Formula & Space group & Case & Theory & Remark & Migration barrier in all three dimensions [eV] & E$_{saddle}$,max (solute hops) − E$_{min}$ (solute–vacancy pair) [eV] \\
\hline
Ti$_{2}$N & No. 136 & Co diffusing by the vacancy mechanism, replacing titanium, with a titanium-site vacancy as its partner & optB86b-vdW on r2SCAN geometries & not checked against measurements; activation energies built on it missed their lab check & 2.28 & 1.95 \\